DFT results

DFT-PBE gives the Hf₂ZrC₃(101̄0) surface (P3̄m1) (d_slab = 11.4 Å) a surface energy of 3.84 J/m².

DFT (LDA) predicts that a 2D slab of Janus SnSSe (P3m1) (1L) (remark: doubtful) has an IP of 6.15 eV.